First-principles data

formula, space group, case, theory, remark, result
"surface CH3C(C)NCCHN splitting into CH3C(C)NC and HCN, all adsorbed, on Al/Co-terminated CoAl(110) precovered with 2.2 I per nm²", -, 0.91 nm² cell, harmonic transition-state theory on optB88-vdW//rev-vdW-DF2, "the same calculation in rev-vdW-DF2 missed its lab check on clean surfaces' barriers; the barrier may be too high, as the path starts above the reactants' lowest state; the program warned about an electronic state", "log10 of the forward rate constant in s⁻¹ (200 °C) -0.7; log10 of the forward rate constant in s⁻¹ (300 °C) 1.9; log10 of the forward rate constant in s⁻¹ (400 °C) 3.8; log10 of the backward rate constant in s⁻¹ (300 °C, per site at unit coverages) -3.6"
"fluorinated rutile SnO2(110), with 9.3 F per nm²", -, "ligand transfer F* + Si(CH3)4 → CH3* + SiF(CH3)3, which hands CH3 to a top Sn atom (originally bonded to 5 O and 1 F), 1.29 nm² cell", HSE06-D3(BJ)//r2SCAN+rVV10, not checked against measurements; sensitive to the slab's thickness; the product has a lower form, reaction energy (from the separated reactants to the separated products) 0.67 eV; desorption energy of the gaseous product 1.49 eV
orthorhombic HfO2, "Pca2_1, no. 29", "defect pair of a vacant O site and a substitutional Mg impurity at the Hf site, charge +1, spin 1/2, on the O site with 3 Hf at a mean 2.10 Å, about C1 symmetry, nucleus: O with 1 Mg at 2.06 Å and 3 Hf at 2.10 to 2.21 Å, 2.86 Å from the atom with the most spin", HSE06, this charge is never the stable one; the electron may be partly the host's own, principal ¹⁷O hyperfine value (smallest in size) -0.03 MHz; principal ¹⁷O hyperfine value (middle in size) 0.04 MHz; principal ¹⁷O hyperfine value (largest in size) -10.7 MHz; core-polarization part of the isotropic ¹⁷O hyperfine coupling 2.73 MHz
orthorhombic TiSi, "Pnma, no. 62", "vacancy-mediated migration of Zr, on Ti's site, paired with a vacancy of Ti, axes b < c < a", RPBE on r2SCAN geometries, the same calculation in r2SCAN missed its lab check, activation energy of diffusion at a fixed vacancy concentration 3.20 eV
NiAl, Pm-3m, Cr on Al's site, PBEsol on r2SCAN geometries, not checked against measurements, solution energy (against bulk Cr and bulk Al) 1.94 eV
interstitial H near the HfO2/In-terminated InP(001) interface, -, "0.5 Å into the amorphous HfO2 from interface 2, the lower cation-terminated (001) face of InP against HfO2, bonded to 1 H at charge +1, bonded to 1 Hf + 1 In at charge -1, Fermi level at the VBM of InP, against H2 molecules", HSE06, one site in one model; the defect moves or rebonds away from this site; a charge may be bound only by the small cell; not checked against measurements, formation energy (charge 0) 0.24 eV
α-quartz SiO2, -, "defect pair of a Cu interstitial defect and a substitutional C impurity at the O site, net spin 1 μB at charge -2 and 0 μB at charge -3, in a metastable form at charge -3", HSE06, one charge is never the lowest (negative U); an unsure charge correction; such energies were too low in their lab check, vertical photoionization energy (electron release from charge -3) 2.28 eV; vertical emission energy if radiative (hole capture at charge -3) 5.55 eV
reaction 1/3 [CuCl]3(g) + 1/4 Si2H6(g) → Cu(s) + 1/2 SiCl2(g) + 3/4 H2(g), -, -, rev-vdW-DF2, "this method missed its lab check, putting depositions too far uphill", electronic reaction energy -0.36 eV; reaction free energy with each gas at 1 bar (200 °C) -0.75 eV; reaction free energy with each gas at 1 bar (300 °C) -0.82 eV; reaction free energy with each gas at 1 bar (400 °C) -0.90 eV
zinc-blende GaP, F-43m, "Cr on Ga's site, in its lowest form at each charge", HSE06, not checked against measurements, change in formation energy at a hydrostatic volume change of -1.5% (charge 0) 4 meV; change in formation energy at a hydrostatic volume change of +1.5% (charge 0) -6 meV; change in formation energy at -2% biaxial strain in the (001) plane in the most favourable orientation (charge 0) -108 meV; change in formation energy at +2% biaxial strain in the (001) plane in the most favourable orientation (charge 0) -90 meV; change in formation energy at -1% strain under uniaxial stress along [110] in the most favourable orientation (charge 0) -17 meV; change in formation energy at +1% strain under uniaxial stress along [110] in the most favourable orientation (charge 0) -56 meV
amorphous In-Zn oxide (In:Zn = 1:2), -, "O atom (neighbours Zn at 1.99 Å (which has 4 O), Zn at 2.01 Å (4 O), Zn at 2.05 Å (4 O), In at 2.17 Å (5 O); 2.59 Å from the defect) at an O vacancy (charge +2; the missing O was bonded to 1 In and 3 Zn; nearest metals Zn at 1.9 Å, Zn at 2.3 Å, In at 2.3 Å, Zn at 2.6 Å and Zn at 2.9 Å)", LAK ΔSCF on r2SCAN geometries, "not checked against measurements; a learned potential made the glass; without the cell's charged background, about 0.2 eV higher per unit of positive charge", core-level O 1s binding-energy shift (relative to its element's mean in the defect-free film) 0.62 eV
4H-SiC, -, "defect pair of a substitutional N impurity at the C site and a C-on-Si antisite, 4H polytype, charge -1, Cs symmetry, atom: the defect's C, with 3 C as neighbours", r2SCAN, -, "single-atom (Einstein) wavenumber (stiffest axis, with all other atoms held) 753 cm-1; single-atom (Einstein) wavenumber (middle axis, with all other atoms held) 748 cm-1; single-atom (Einstein) wavenumber (softest axis, with all other atoms held) 466 cm-1"
reaction Ti(N(CH3)2)4(g) → Ti(s) + 4 HCN(g) + 2 H2(g) + 4 CH4(g), -, -, CCSD(T) with measured sublimation enthalpies, -, reaction enthalpy at 298 K 4.97 eV
monoclinic ZrO2, -, "defect pair of a H interstitial defect and a substitutional C impurity at the O site, charge +3, on the O site with 3 Zr at 2.05 to 2.16 Å, atom: Zr with 6 O at 2.09 to 2.17 Å and 1 C at 2.24 Å, 2.2 Å from the defect", HSE06 ΔSCF on r2SCAN geometries, "such values missed their lab check, which had only other elements", core-level Zr 3d binding-energy shift (relative to the perfect crystal) -0.12 eV
amorphous 1:1:2 indium-gallium-zinc oxide, -, "In atom (with a share of the trapped electrons; neighbours O at 2.15, 2.24, 2.25 and 2.37 Å; nearest metal Ga at 2.76 Å; 2.87 Å from the defect) at interstitial H (charge -1; as a hydroxyl; nearest metals Zn at 2.4 Å, In at 2.6 Å, In at 2.7 Å, Ga at 2.9 Å and Zn at 2.9 Å)", HSE06 ΔSCF on r2SCAN geometries, "not checked against measurements; a learned potential made the glass; it may ionize in a larger cell; metals trap two of the electrons, and in HSE06 such forms are almost never as stable as charge +1; includes a lasting rearrangement of the glass; without the cell's charged background, about 0.2 eV higher per unit of positive charge", core-level In 3d binding-energy shift (relative to its element's mean in the defect-free film) -0.53 eV
clean GaAs(110) surface, -, "surface Ga atom (bonded to 3 As, and to O of the adsorbate; 0.5 Å below the adsorbate-free surface's top heavy atom) beside reacted H2O2 (split into H2O (on Ga) and O (on As and Ga)), coverage 0.74 per nm²", r2SCAN ΔSCF on r2SCAN+rVV10 geometries, "its lab check passed, but had no case like this; other products may be lower", core-level Ga 2p3/2 binding-energy shift (relative to the substrate's own line) 0.10 eV; initial-state part of the Ga 2p3/2 shift (relative to the substrate's own line) -0.24 eV; final-state (screening) part of the Ga 2p3/2 shift (relative to the substrate's own line) 0.34 eV
amorphous ZrO2 sandwiched between TiN(001) electrodes with 5.2 additional O atoms/nm², -, "O vacancy (1.9 Å into the amorphous ZrO2 from the electrode's outer plane; nearest its centre are Ti at 2.2 Å, O at 2.4 Å and Zr at 2.4 Å) in a stack", PBEsol on r2SCAN geometries, atoms' shifts narrowly missed their lab check; one small model of the interface; a lower structure may be missing, initial-state N 1s binding-energy shift caused by the defect (one atom 2.8 Å from the defect's centre) 0.22 eV; initial-state O 1s binding-energy shift caused by the defect (one atom 2.8 Å from the defect's centre) 0.14 eV; initial-state N 1s binding-energy shift caused by the defect (one atom 2.9 Å from the defect's centre) 0.15 eV; initial-state N 1s binding-energy shift caused by the defect (mean over 2 atoms 3.0 Å from the defect's centre) 0.15 eV; initial-state O 1s binding-energy shift caused by the defect (one atom 3.0 Å from the defect's centre) 0.08 eV; initial-state O 1s binding-energy shift caused by the defect (one atom 3.2 Å from the defect's centre) 0.13 eV
*AlHCl2 → *AlHCl + *Cl on the Al/Ru-terminated RuAl(110) facet, -, -, optB88-vdW//rev-vdW-DF2, this method puts whole depositions too far uphill, reaction energy (each species adsorbed separately) -0.12 eV
amorphous In-Zn-O with In:Zn = 2:1, -, "O atom (neighbours Zn at 1.91 Å (which has 5 O), Zn at 1.92 Å (4 O), In at 2.24 Å (4 O); 3.1 Å from the defect) at an O vacancy (charge 0; the missing O was bonded to 3 In; nearest metals In at 1.3 Å, In at 1.7 Å, In at 3.4 Å, Zn at 3.5 Å and In at 3.5 Å)", r2SCAN, not checked against measurements; a learned potential made the glass; the structure isn't a minimum in HSE06; it may ionize in a larger cell; includes a lasting rearrangement of the glass; with the core hole its sign may differ, initial-state O 1s binding-energy shift (relative to its element's mean in the defect-free film) -0.61 eV; initial-state O 1s binding-energy shift (relative to the same atom without the defect) -0.73 eV
Co atom dissolved interstitially in amorphous MgSiO3, -, "charge +3, Fermi level at mid-gap, mean over cells' lowest sites", r2SCAN+rVV10 on r2SCAN geometries, not checked against measurements; a learned potential made the glass, solution energy (against bulk Co) 3.76 eV; solution energy (against a free Co atom) -1.13 eV
short-circuited Ru(0001)/Pca2_1-HfO2(111)/Ru(0001) heterostructure, -, "6 cation planes thick, hcp Ru strained to fit the film, abrupt single-domain model, polarization counted from cubic fluorite, with 1 O added for each outermost cation at its top interface, polarized away from the top interface, planes counted from the interface that the polarization points away from", r2SCAN+rVV10, not checked against measurements, mean cation Bader charge in cation plane 1 2.64 e; mean cation Bader charge in cation plane 2 2.66 e; mean cation Bader charge in cation plane 3 2.66 e; mean cation Bader charge in cation plane 4 2.66 e; mean cation Bader charge in cation plane 5 2.66 e; mean cation Bader charge in cation plane 6 2.53 e
HfZrO4, Pc, "Al on Hf's site next to Y on Hf's site, polar orthorhombic phase, Hf and Zr in alternate (001) planes, charge -1, spin 1/2, about C1 symmetry, nucleus: Hf with 7 O at 2.06 to 2.22 Å, 3.63 Å from the atom with the most spin", PBEsol on HSE06 geometries, this charge is never the stable one; the isotropic part lacks core polarization, isotropic ¹⁷⁷Hf hyperfine coupling a -9.71 MHz; axial ¹⁷⁷Hf hyperfine coupling b (A∥ = a + 2b) 0.23 MHz
interstitial O near the interface of Al2O3 on Si(001), -, "5.2 Å into the amorphous Al2O3 from interface 2, the lower (001) face of Si against Al2O3, bonded to 2 Al + 1 O at charge 0, bonded to 3 Al at charge -2, Fermi level at the VBM of Si, against O2 molecules", r2SCAN, one site in one model; not checked against measurements, formation energy (charge 0) 0.19 eV
CH3OH adsorbed on the Ru(0001) surface precovered with 2.9 × 10^14 CH2CHCH2/cm², -, 1.02 nm² cell, optB88-vdW//rev-vdW-DF2, the same calculation in rev-vdW-DF2 missed its lab check on clean surfaces; it binds differently on the clean surface, change in adsorption energy from the clean surface (positive if weaker) 0.15 eV
"bare, unpassivated NiSi(010) (space group No. 62, Pnma setting, b shortest)", -, "N atom (bonded to 2 C and Zr) of intact adsorbed ZrCp(NMe2)3, coverage 0.44 per nm²", r2SCAN ΔSCF on r2SCAN+rVV10 geometries, "not checked against measurements; the thin slab distorts; the surface is metastable, as it has a lower form; partly dissociated, with a bond stretched by over 18%", "core-level N 1s binding-energy shift (relative to N bonded to 2 C and Zr in gaseous ZrCp(NMe2)3, a mean over 3 such atoms, after adding the adsorbate-free surface's work function) -0.05 eV; initial-state part of the N 1s shift (relative to N bonded to 2 C and Zr in gaseous ZrCp(NMe2)3, a mean over 3 such atoms, after adding the adsorbate-free surface's work function) 1.94 eV; final-state (screening) part of the N 1s shift (relative to N bonded to 2 C and Zr in gaseous ZrCp(NMe2)3, a mean over 3 such atoms, after adding the adsorbate-free surface's work function) -1.99 eV"